Calculated properties

## the reaction (CH3)2NNH2* → N(CH3)2* + NH2* on Mo(110) precovered with 10.7 O per nm², 1.12 nm² cell
RPBE//rev-vdW-DF2 results
remark: the layer rearranges into a higher form than its reference, and a lower one may exist; the layer has a lower arrangement that the search missed
ETS − EIS, with the adsorbed reactant as initial state: 0.83 eV

## Pt(CH₂)(CH₃)(CO)₂* → Pt(CH₃)(CO)₂* + CH₂* on Pt(111)
RPBE//rev-vdW-DF2 results
remark: a bond is so stretched that an adsorbate may be little more than its pieces; a ligand is bound by another atom than usual; the barrier may be far too high, as the path may not begin at the reactant's lowest pose
ETS − EIS, with the adsorbed reactant as initial state: 0.72 eV

## the reaction Cu(P(CH3)3)(Cp)* → Cu(Cp)* + P(CH3)3* on Al-terminated θ-CuAl2(001) precovered with 21.9 Cu per nm², 1.83 nm² cell
r2SCAN+rVV10//rev-vdW-DF2 results
remark: the same calculation in rev-vdW-DF2 missed its lab check on clean surfaces' barriers; an adsorbate's ring lies on the surface, and has nearly left its metal; it may split as it lands; the layer has a lower arrangement that the search missed; the layer is metastable
ETS − EIS, with the adsorbed reactant as initial state: 0.14 eV

## reaction Ru(Me-amd)2(CO)2* → Ru(CH3NC(CH3)NCH2)(Me-amd)(CO)2* + H* on Ru(0001) precovered with 13.2 Al per nm², 1.59 nm² cell, Me-amd: N,N'-dimethylacetamidinate
optB88-vdW//rev-vdW-DF2 results
remark: the same calculation in rev-vdW-DF2 missed its lab check on clean surfaces' barriers; the barrier may be too high, as the path starts above the reactants' lowest state; the surface itself rearranges; the layer rearranges into a higher form than its reference, and a lower one may exist; the search may have missed a lower arrangement of the layer
ETS − EIS, with the adsorbed reactant as initial state: 2.18 eV
transition-state energy referenced to the vapor-phase reactant: 0.15 eV

## the reaction CH3CH(CH3)OH* → CH3CH(CH2)OH* + H* on Ir(111) precovered with 2.9 CH2CHCH2 per nm², 1.03 nm² cell
r2SCAN+rVV10//rev-vdW-DF2 results
remark: the same calculation in rev-vdW-DF2 missed its lab check on clean surfaces' barriers; the layer rearranges into a higher form than its reference, and a lower one may exist
ETS − EIS, with the adsorbed reactant as initial state: 0.79 eV
change in apparent activation energy relative to the clean surface, both measured from the gas phase: 0.57 eV

## reaction Rh(acac)(cod)* → Rh(cod)* + acac* on Rh(211) precovered with 1.1 acac per nm², 1.78 nm² cell, acac: acetylacetonate, cod: 1,5-cyclooctadiene
RPBE//rev-vdW-DF2 results
remark: the barrier may be far too high, as the path may not begin at the reactant's lowest pose; the reactant is unbound in this method, so this means little
ETS − EIS, with the adsorbed reactant as initial state: 1.41 eV

## scission of chemisorbed Ru(C₆H₆) into adsorbed Ru and adsorbed C₆H₆ on Al/Ru-terminated RuAl(110)
rev-vdW-DF2 results
remark: this method missed its lab check
ETS − EIS, with the adsorbed reactant as initial state: 1.04 eV

## cleavage of hydrogen from surface-bound CH₂OH, with HCHO and H both staying adsorbed, on Ni₂Al₃(101̄1) terminated by aluminum
RPBE//rev-vdW-DF2 results
ETS − EIS, with the adsorbed reactant as initial state: 0.63 eV

## reaction Mo(N(CH3)2)* → Mo* + N(CH3)2* on Mo/Si-terminated tetragonal MoSi2(110)
RPBE//rev-vdW-DF2 results
ETS − EIS, with the adsorbed reactant as initial state: 1.30 eV

## reaction AlH(Cp)* → Al(Cp)* + H* on Al-terminated NiAl(100)
r2SCAN+rVV10//rev-vdW-DF2 results
remark: the same calculation in rev-vdW-DF2 missed its lab check; an adsorbate's ring lies on the surface, and has nearly left its metal
ETS − EIS, with the adsorbed reactant as initial state: 0.69 eV

## dissociation of adsorbed SiFCH₃ into adsorbed SiCH₃ and F on the Co/Si-terminated CoSi₂(110) surface
rev-vdW-DF2 results
remark: this method missed its lab check
ETS − EIS, with the adsorbed reactant as initial state: 0.61 eV

## reaction Hf(MeCp)2(NH2)* → Hf(MeCp)2(NH)* + H* on Hf/N-terminated HfN(100)
optB88-vdW//rev-vdW-DF2 results
remark: the same calculation in rev-vdW-DF2 missed its lab check
ETS − EIS, with the adsorbed reactant as initial state: 1.35 eV

## the reaction CCHCHCC* → CHCC* + CHC* on Si-terminated Mo5Si3(110)
rev-vdW-DF2 results
remark: this method missed its lab check
ETS − EIS, with the adsorbed reactant as initial state: 1.83 eV

## the reaction Si2H6* → SiH3SiH2* + H* on Ni/Si-terminated NiSi(111) precovered with 1.9 (EtCp) per nm², 1.54 nm² cell
optB88-vdW//rev-vdW-DF2 results
remark: the same calculation in rev-vdW-DF2 missed its lab check on clean surfaces' barriers
ETS − EIS, with the adsorbed reactant as initial state: 0.25 eV
reverse barrier height, Eb,rev, from products at infinite separation on the surface: 1.50 eV